Calculated properties

DFT-r2SCAN predicts that CsK2Ag3C6 (C2/m) (on the lattice of RbK2Ag3C6) has an orientationally averaged effective hole mass (harmonic average) of 0.947 m₀.
PET-MAD-S 1.6 (machine-learned potential) gives F₈K₆Sr (R3̄, #148) a formation energy from the elements of -3.11 eV per atom.